Calculated properties

zinc-blende SiGe (F-43m), Co on Si's site, an ordered alloy, charge -1, spin 1, about Cs symmetry, nucleus: Ge with 1 Co at 2.36 Å and 3 Si at 2.39 to 2.40 Å, 2.36 Å from the atom with the most spin | r2SCAN on HSE06 geometries (remark: the isotropic part lacks core polarization) | isotropic ⁷³Ge hyperfine coupling a: -15.8 MHz | axial ⁷³Ge hyperfine coupling b (A∥ = a + 2b): -1.39 MHz
quartz-type GeO2, O-site N next to O-site N (N_{O}–N_{O}), charge +1, spin 1/2, about C1 symmetry, nucleus: Ge with 3 O at 1.71 to 1.74 Å and 1 N at 1.92 Å, 2.72 Å from the atom with the most spin | HSE (remark: the isotropic part lacks core polarization) | isotropic ⁷³Ge hyperfine coupling a: 7.27 MHz | axial ⁷³Ge hyperfine coupling b (A∥ = a + 2b): 0.39 MHz
diamond-cubic Ge, Al on a lattice site next to N on a lattice site (Al_{Ge}–N_{Ge}), at the measured lattice, charge -1, spin 1/2, about Cs symmetry, nucleus: Ge with 4 Ge at 2.45 Å, 4.05 Å from the atom with the most spin, mean of 2 alike | DD-PBE0 on HSE06 geometries (remark: this charge is never the stable one; the isotropic part lacks core polarization) | isotropic ⁷³Ge hyperfine coupling a: -13.2 MHz | axial ⁷³Ge hyperfine coupling b (A∥ = a + 2b): -1.78 MHz